DFT results

r2SCAN+rVV10 run on hexagonal tungsten carbide (11-20)/trigonal Ag2BaS2(0001) stack, fit 2 (remark: this method failed a lab check: work of separation) finished: separation work = 1.81 J/m^2
r2SCAN+rVV10 run on Ag(111) on Hf-ended SrHfO3(101) (orthorhombic perovskite structure) (remark: this method failed a lab check: a work of adhesion's change between two substrates) finished: ideal work of separation (W_sep) = 0.940 J/m^2, W_ad (capped at 2γ_metal) = 0.943 J/m^2, wetting angle = 104 deg
r2SCAN+rVV10 with HSE06 band edges run on cubic LaPd3(100)/tin selenide (010) (Cmcm) stack (remark: this method failed a lab check: a barrier's change between two metals on one substrate) finished: Schottky barrier height for electrons = -0.0766 eV, Schottky barrier height for holes = 0.566 eV
r2SCAN+rVV10 run on tetragonal cadmium germanium arsenide (101)/cubic carbon(110) stack finished: shortest nearest-neighbor distance across the interface = 2.03 angstrom
r2SCAN+rVV10 run on trigonal SrMg2Sb2(0001)/rhombohedral yttrium iodide (0001) stack finished: separation work = 0.208 J/m^2, shortest nearest-neighbor distance across the interface = 3.30 angstrom, dipole potential step across the interface = 0.360 eV
r2SCAN+rVV10 run on face-centered cubic silver(100)/triclinic HZO(110) [baddeleyite (110)] stack, fit 2 (remark: this method failed a lab check: work of separation) finished: separation work = 0.951 J/m^2
r2SCAN+rVV10 with HSE06 band edges run on MoSeTe/zirconium disulfide bilayer (remark: unreliable, as it has next to no gap) finished: barrier height for electrons going from ZrS2 to MoSeTe = 1.22 eV
HSE06 with spin–orbit coupling run on indium arsenide/In0.625Ga0.375As0.5Sb0.5 grown on In0.625Ga0.375As0.5Sb0.5(001) finished: barrier height for electrons going from InAs to In0.625Ga0.375As0.5Sb0.5 = 0.352 eV, barrier height for holes going from InAs to In0.625Ga0.375As0.5Sb0.5 = -0.315 eV, calculated band gap of InAs = 0.204 eV, calculated band gap of In0.625Ga0.375As0.5Sb0.5 = 0.242 eV
HSE06 with spin–orbit coupling run on In0.75Al0.25As0.75Sb0.25/In0.25Ga0.75Sb grown on GaSb(001) finished: barrier height for electrons going from In0.75Al0.25As0.75Sb0.25 to In0.25Ga0.75Sb = 0.424 eV, barrier height for holes going from In0.75Al0.25As0.75Sb0.25 to In0.25Ga0.75Sb = -0.555 eV, calculated band gap of In0.75Al0.25As0.75Sb0.25 = 0.531 eV, calculated band gap of In0.25Ga0.75Sb = 0.400 eV
r2SCAN+rVV10 run on FeB-type titanium monoboride (001)/α-Al(100) stack finished: separation work = 3.34 J/m^2, shortest nearest-neighbor distance across the interface = 2.16 angstrom, contact potential = -0.700 eV
r2SCAN+rVV10 with HSE06 band edges run on MoSTe/tungsten diselenide bilayer (remark: this method failed a lab check: barrier for holes) finished: barrier height for holes going from WSe2 to MoSTe = -0.438 eV
HSE06 with spin–orbit coupling run on In0.125Ga0.875As/Al0.4375Ga0.5625As grown on AlAs0.9375P0.0625(001) finished: barrier height for electrons going from In0.125Ga0.875As to Al0.4375Ga0.5625As = 0.516 eV, barrier height for holes going from In0.125Ga0.875As to Al0.4375Ga0.5625As = 0.310 eV, calculated band gap of In0.125Ga0.875As = 1.09 eV, calculated band gap of Al0.4375Ga0.5625As = 1.91 eV
r2SCAN+rVV10 run on α-W(100)/t-HfO2(001) stack (remark: this method failed a lab check: work of separation) finished: separation work = 2.80 J/m^2
r2SCAN+rVV10 run on fcc copper(111)/β-Ta2N(0001) stack finished: separation work = 4.40 J/m^2, shortest nearest-neighbor distance across the interface = 2.47 angstrom, contact potential = -0.0115 eV
r2SCAN+rVV10 run on hexagonal titanium(0001)/cuprite cuprous oxide (111) stack (remark: this method failed a lab check: work of separation) finished: separation work = 5.60 J/m^2
r2SCAN+rVV10 run on cubic barium selenide (100)/cubic zinc sulfide (100) stack finished: separation work = 0.712 J/m^2, shortest nearest-neighbor distance across the interface = 2.41 angstrom, dipole potential step across the interface = -1.61 eV
HSE06 with r2SCAN's spin-orbit shift run on Mo0.5W0.5S2/SnSb2Te4 bilayer finished: calculated band gap of SnSb2Te4 = 0.585 eV, calculated band gap of Mo0.5W0.5S2 = 2.05 eV
r2SCAN+rVV10 run on palladium diselenide/WTeS bilayer finished: E_b = 16.0 meV/Å^2, interlayer distance = 3.25 angstrom, interlayer dipole step = -0.0247 eV
r2SCAN+rVV10 run on P4/mbm Hf3Si2(100) on I4/mcm Co2B(211) finished: separation work = 4.54 J/m^2, shortest nearest-neighbor distance across the interface = 2.26 angstrom, contact potential = -1.52 eV
r2SCAN+rVV10 with HSE06 band edges run on orthorhombic InGaN2(110) [wurtzite (10-10)]/tetragonal krypton difluoride (112) heterointerface finished: barrier height for holes going from InGaN2 to KrF2 = 1.66 eV, barrier height for electrons going from KrF2 to InGaN2 = -1.39 eV
r2SCAN+rVV10 run on Fm-3m Rh(100) on R-3m KLaO2(10-14) (remark: this method failed a lab check: work of separation) finished: separation work = 1.19 J/m^2
r2SCAN+rVV10 run on R-3m Sr3P2O8(0001) on R-3c Al2O3(01-12), fit 2 finished: separation work = 1.13 J/m^2, shortest nearest-neighbor distance across the interface = 1.91 angstrom, dipole potential step across the interface = -3.63 eV
r2SCAN+rVV10 with HSE06 band edges run on Pnma Na2S5(110) on P63/mmc WSe2(0001) finished: barrier height for holes going from Na2S5 to WSe2 = -0.173 eV, barrier height for electrons going from WSe2 to Na2S5 = 1.19 eV
r2SCAN+rVV10 run on Pm-3m LaB6(111) on C2/m Ni3Sn4(100) finished: shortest nearest-neighbor distance across the interface = 1.95 angstrom
r2SCAN+rVV10 run on monoclinic molybdenum dioxide (10-1)/orthorhombic copper monotelluride (001) stack finished: separation work = 0.302 J/m^2, shortest nearest-neighbor distance across the interface = 3.15 angstrom, contact potential = 0.0494 eV
r2SCAN+rVV10 run on Fd-3m Ge(110) on F-43m BeTe(110) finished: separation work = 1.61 J/m^2, shortest nearest-neighbor distance across the interface = 2.24 angstrom, dipole potential step across the interface = 0.408 eV
r2SCAN+rVV10 with HSE06 band edges run on R-3c PrAlO3(10-14) on Fm-3m SrO(100), fit 2 (remark: 4f levels left out) finished: barrier height for holes going from PrAlO3 to SrO = -1.87 eV, barrier height for electrons going from SrO to PrAlO3 = -1.20 eV
HSE06 with spin–orbit coupling run on Al0.1875Ga0.8125As/In0.4375Al0.1875Ga0.375As grown on GaAs(001) finished: barrier height for electrons going from Al0.1875Ga0.8125As to In0.4375Al0.1875Ga0.375As = -0.301 eV, barrier height for holes going from Al0.1875Ga0.8125As to In0.4375Al0.1875Ga0.375As = -0.159 eV, calculated band gap of Al0.1875Ga0.8125As = 1.53 eV, calculated band gap of In0.4375Al0.1875Ga0.375As = 1.07 eV
DFT (r2SCAN) run on lanthanum disilicide/Ga2AsSb(001) contact finished: interfacial energy γ = -0.281 J/m^2
r2SCAN+rVV10 run on cubic indium arsenide (100)/cubic TiPtGe(100) stack, fit 3 finished: separation work = 2.90 J/m^2, shortest nearest-neighbor distance across the interface = 2.57 angstrom, dipole potential step across the interface = 1.44 eV
r2SCAN+rVV10 with HSE06 band edges run on platinum ditelluride/single-layer molybdenum ditelluride (remark: this method failed a lab check: a barrier's change between two contacts, against spectra) finished: Schottky barrier height for electrons = 0.577 eV, Schottky barrier height for holes = 0.799 eV
DFT (r2SCAN) run on CrCu on top of a-ZrO2 (remark: a learned potential made the glass; this method failed a lab check: effective work function on HfO₂) finished: WF_eff = 4.05 eV